optB88-vdW//r2SCAN+rVV10 predicts that the reaction [C6H6N]* + Ru(chd)(CO)3 → [C6H6N]Ru(chd)(CO)2* + CO (Ru(chd)(CO)3 = tricarbonyl(1,3-cyclohexadiene)ruthenium) at a full inhibitor layer of aniline (bound by aniline → C6H6N* + ½ H2; 4.5 per nm²) on clean (100)-oriented TiN surface (A = 1.78 nm² per cell) (remark: not checked against measurements; from a constrained structure, not a true saddle) has an apparent activation energy relative to the separated reactants of 4.24 eV and a surface reaction barrier starting from the adsorbed state of 4.86 eV.
transition-state theory on optB88-vdW//r2SCAN+rVV10 gives the reaction N-H* + Ru(EtCp)2 → N-Ru(EtCp)* + EtCpH (Ru(EtCp)2 = bis(ethylcyclopentadienyl)ruthenium) on aminated monoclinic HfO2(001), with 3.8 bridging NH2 and 3.8 bridging OH per nm² (1.06 nm² cell, gas at 10 Pa) (remark: r2SCAN+rVV10 missed its lab check on sticking probabilities; crowded by its periodic images; the slab has a lower form; with estimated vibrations) a log10 of the net rate per site in s⁻¹ at 150 °C, ignoring competing reactions of -16.4, a log10 of the net rate per site in s⁻¹ at 250 °C, ignoring competing reactions of -13.4, a log10 of the net rate per site in s⁻¹ at 350 °C, ignoring competing reactions of -11.4 and a log10 of the net rate per site in s⁻¹ at 450 °C, ignoring competing reactions of -9.9.